DFT results

DFT-PBE gives the point defect Bi_Zr in HfN3TiZr (space group P3m1, trigonal) (1 of 4 replaced) a density of states within about 0.4 eV of the Fermi level of 0.356 states/eV per atom.
DFT-PBE predicts that the point defect C_N in GeN4Si2 (space group I-42d, tetragonal) (1 of 16 replaced) has a lattice constant a of 6.609 Å, a lattice constant c of 6.707 Å, a mean distance from the doped site to its 3 nearest neighbours of 1.860 Å and a change in volume per atom of 1.161 %.
DFT-PBE predicts that a neutral Sc vacancy (site 2 of 2) in YSc4N5 (space group C2/m) (30-atom cell, from the pure elements) has a formation energy of 9.0 eV.
RPBE predicts that a (11-20)-oriented surface of AsGaInSb (space group R3m, rhombohedral) (8.8 Å thick film) has an ionization potential of 4.7 eV.
DFT-PBEsol predicts that the point defect V_O[0] (next to 1 Ta) in wolframite-type InO4Ta (supercell size: 24 atoms, reference: pure elements) (remark: doubtful: it includes the strain energy of another functional's geometry) has a formation energy of 4.7 eV.
DFT-PBE predicts that the point defect V_H[0] in HInO2 (space group Pmn21, orthorhombic) (32-site supercell) has a mean outward shift of the defect site's first shell of neighbours of -0.009 Å and a largest shift of a host atom of 0.059 Å.
DFT-PBE predicts that a (010)-oriented surface of ordered Mg1.5Zn0.5In (space group P-62m, hexagonal) (5.0 Å thick film) has a mean distance to the nearest neighbour of 2.988 Å, a distance between the film's outermost nuclei of 3.388 Å and a shortest distance between two atoms of 2.926 Å.
PBE0@PBE predicts that the (11-20) surface of YAlO3 (space group R-3c) (10.6 Å film) has a computed band gap of 6.4 eV.
PET-OMat-S (machine-learned potential) predicts that CN2Nb6 (space group P-31m, trigonal) has a shear modulus (Hill average) of 96.60 GPa, a Young's modulus (Hill average) of 254.5 GPa, an elastic constant C11 of 341.8 GPa, an elastic constant C12 of 166.9 GPa, an elastic constant C13 of 178.2 GPa and an elastic constant C33 of 359.6 GPa.
DFT-PBEsol gives ordered Sn0.25Si0.625Ge0.125 (space group P3m1, trigonal) (remark: doubtful: it includes the strain energy of another functional's geometry) an energy of mixing from SnGe3 and SnSi3 in the P3m1 structure of 10.80 meV/atom.
PET-OMat-S (machine-learned potential) predicts that a (0001)-oriented surface of α-quartz O2Si (space group P3121, trigonal) (10.9 Å thick film) has a surface energy of 2.2 J/m². Experiment gives O2Si (quartz, P3121) a mean surface energy of 0.78 J/m² (powder).
DFT-PBE gives the (010) surface of TaW (space group Cmmm) (9.3 Å film) a work function of 4.8 eV.